Calculated properties

Q: What does r²SCAN give for L10 CdPd?
A: The heat of formation is -0.5 eV per atom.

Task: estimate the r2SCANh result for Ag7CuGe4S8Se4 (P1, No. 1).
Answer: magnetization M 0.0 μ_B/atom

Task: estimate the r²SCAN result for Ba3Pd2Zn7 (I4/mmm, No. 139).
Answer: magnetization M 0.0 μ_B/atom

Task: estimate the HSE result for CuPt-type GaInP2 (carriers: electrons).
Answer: m_e* (HSE06, lightest direction) 0.11 m_e, largest principal electron effective mass (HSE06) 0.18 m_e, assured conduction-band density of states effective mass at the HSE06 level 0.12 m_e, n-type Fermi surface complexity factor N_v*K* from HSE06 1, assured Fermi surface complexity factor for electrons from HSE06 1 and smallest HSE06 direct gap between the first and second conduction bands near the band edge 0.98 eV

Task: estimate the r²SCAN result for the (010) surface of Cs2LiAsO4 (Cmc21).
Answer: surface energy 0.2 J m-2

Task: estimate the r2SCAN+rVV10 result for Er5GaS4 (I4/m, No. 87).
Answer: volumetric mass density 8.21 g/cc, energy above the convex hull of competing phases 0 meV/atom and electronic DOS g(E_F) 0.27 per eV per atom

Q: What does r2SCAN+rVV10 give for Cd4MnSe4Te (I-4, No. 82)?
A: The heat of formation is -0.7 eV per atom.

Task: estimate the r²SCAN result for Al2Hf3Pd3 (Cmcm, No. 63) (slab: large) (remark: +2.35 eV on another face).
Answer: r²SCAN adsorption energy difference ΔE_H* − ΔE_N* 1.694 eV

Task: estimate the r²SCAN result for LuTa3O9 (P21/m).
Answer: heat of formation -3.3 eV per atom

Task: estimate the r²SCAN result for interstitial O in BaB2O4 (R3c).
Answer: E_bind (single O interstitial) -0.97 eV, relaxation volume Ω_rel of an interstitial oxygen atom 5.9 Å^3 and net cell magnetic moment change ΔM for one added O atom 0.00 μ_B

Q: What does G0W0 from r2SCAN (with r2SCAN's spin-orbit coupling added) give for layered perovskite strontium pyroniobate (Cmc21, No. 36)?
A: The calculated lowest direct G₀W₀ quasiparticle gap including SOC is 4.79 eV and the calculated difference between the direct and fundamental band gaps (G0W0+SOC) is 0.22 eV.

Task: estimate the GW (G0W0 from r2SCAN) result for Ca5Al6O14 (Cmc21) (start: r²SCAN).
Answer: calculated band gap E_g 7.2 eV

Q: What does r²SCAN give for the (20-1) surface of Zr2TiN2 (C2/m)?
A: The work function Φ is 3.0 eV.

Q: What does r2SCAN+rVV10 give for the (11-26) face of sodium cyanate (R3m, No. 160)?
A: The surface energy is 0.5 J m-2.

Task: estimate the r²SCAN result for neutral V_N in N4Ti5Y (C2/m, No. 12).
Answer: ΔM_tot per vacancy 0.00 μ_B

Task: estimate the r²SCAN result for Mg9Ni4Sc11 (Cmmm, No. 65).
Answer: G-modulus 25 GPa and Young's modulus 66 GPa

Q: What does r²SCAN give for Al8Fe5 (I-43m, No. 217)?
A: The heat of formation is -0.2 eV per atom.

Task: estimate the r²SCAN result for B2FeV2 (P4/mbm, No. 127).
Answer: volumetric mass density 6.36 g/cc, energy above the convex hull of competing phases 48 meV/atom, crystal binding energy relative to isolated atoms 5.95 eV per atom and electronic DOS g(E_F) 0.40 per eV per atom

Task: estimate the r²SCAN result for the (010) face of CoPd2Te2 (Ibam, No. 72).
Answer: OH adsorption energy (r2SCAN) 1.15 eV, OOH adsorption energy (r2SCAN) 4.45 eV and r2SCAN adsorption energy difference (OH minus OOH) -3.299 eV

Q: What does r²SCAN give for GeSi2V5 (I4/mcm, No. 140)?
A: The bulk elastic modulus is 197 GPa.

Task: estimate the HSE result for La2NBr2F (Ibam).
Answer: mean atomic volume 22 Å3/atom

Q: What does r2SCAN+U give for the (010) face of Co2O6Sr3 (C2/c, No. 15) (on: cation) (remark: with the H2O and NH3 split)?
A: The relative energy of adsorption ΔE_ad(H2O) − ΔE_ad(NH3) at a surface metal or metalloid ion is -0.87 eV.

Task: estimate the RPBE result for the (11-20) surface of Hf6CoGa2 (P-62m).
Answer: RPBE ΔE_ads(*H) -1.04 eV

Q: What does r²SCAN give for Au2Ta (Immm, No. 71)?
A: The volumetric mass density is 18.57 g/cc, the energy above the convex hull of competing phases is 44 meV/atom, the crystal binding energy relative to isolated atoms is 4.99 eV per atom and the electronic DOS g(E_F) is 0.33 per eV per atom.